O at the coincidence interface of Cu(111) with O-terminated α-Al2O3(0001), 0.72 nm² of interface per solute atom, surface cell ratio 13:4, relative rotation 13.9°, residual Al₂O₃ strain -4.2% / -4.2% by PBEsol (remark: not checked against measurements; an idealized interface, with no sites tried inside the Al2O3) → segregation energy from interstitial solution in bulk copper to the energetically most favourable site (negative if bound) -1.14 eV
fcc Cu Σ11 (332)[11̄0] symmetric tilt grain boundary containing C solute, areal solute density 1/1.20 nm⁻² by r2SCAN (remark: this method missed its lab check) → segregation energy from interstitial solution in bulk copper to the energetically most favourable site (negative if bound) -0.93 eV
H at the coincidence interface of Cu(111) with bcc Ta(110), interfacial solute density of one atom per 0.78 nm², 14:10 surface cells in coincidence at 10.2°, tantalum layer strained by 3.1% and -2.7% by RPBE (remark: not checked against measurements; an idealized interface, with no sites tried inside the Ta) → segregation energy from interstitial solution in bulk copper to the energetically most favourable site (negative if bound) -0.75 eV
C segregated to the coincidence interface between Cu(111) and Ti(0001), interfacial solute density of one atom per 0.66 nm², 4:3 surface cells in coincidence at 30°, titanium layer strained by -0.6% and -0.6% by r2SCAN (remark: not checked against measurements; an idealized interface, with no sites tried inside the Ti; a lower, rearranged form isn't counted) → segregation energy from interstitial solution in bulk copper to the energetically most favourable site (negative if bound) -2.27 eV
B segregated to the coincidence interface between Cu(111) and Ru(0001), substituting on the most open Cu site, one solute atom per 0.72 nm², matched at 13:12 surface cells, rotated by 16.1°, Ru strained by -2.7% and -2.7% by r2SCAN (remark: not checked against measurements; an idealized interface, with no sites tried inside the Ru) → E_seg relative to an interstitial site in bulk Cu (negative if bound) -1.28 eV
O at the coincidence interface of Cu(111) with N-terminated TiN(111), one solute atom per 0.66 nm², matched at 4:3 surface cells, rotated by 30°, TiN strained by -2.4% and -2.4% by PBEsol (remark: not checked against measurements; an idealized interface, with no sites tried inside the TiN) → segregation energy from interstitial solution in bulk copper to the energetically most favourable site (negative if bound) -0.35 eV
O at the coincidence interface of Cu(111) with O-terminated α-quartz SiO2(0001), solute replacing Cu, d = 1.3 Å from the interface plane, solute density 1/0.66 nm⁻², coincidence cell 4:1, twist 0°, ε(SiO₂) = 2.8%, 2.8% by r2SCAN (remark: not checked against measurements; an idealized interface, with no sites tried inside the SiO2) → E_seg relative to an interstitial site in bulk Cu (negative if bound) -1.13 eV
interfacial O at coincident Cu(111)/3C-SiC(1̄1̄1̄) (C-terminated), solute on the most compressed Cu site, one per 0.72 nm², 13:9 cell match, 13.9° rotation, SiC strain -1.4% and -1.4% by r2SCAN (remark: not checked against measurements; an idealized interface, with no sites tried inside the SiC) → E_seg relative to an interstitial site in bulk Cu (negative if bound) -0.88 eV
C at the Cu/TaN coincidence phase boundary, (111) plane of Cu against the Ta-terminated (0001) plane of WC-type TaN, 0.66 nm² of interface per solute atom, surface cell ratio 4:3, relative rotation 30°, residual TaN strain -0.6% / -0.6% by RPBE (remark: not checked against measurements; an idealized interface, with no sites tried inside the TaN; the two sides sheared, so it depends on the coverage) → segregation energy from interstitial solution in bulk copper to the energetically most favourable site (negative if bound) -2.03 eV
C at the coincidence interface of Cu(111) with Al-terminated wurtzite AlN(0001), one solute atom per 0.72 nm², matched at 13:9 surface cells, rotated by 13.9°, AlN strained by -2.2% and -2.2% by r2SCAN (remark: not checked against measurements; an idealized interface, with no sites tried inside the AlN) → segregation energy from interstitial solution in bulk copper to the energetically most favourable site (negative if bound) -0.74 eV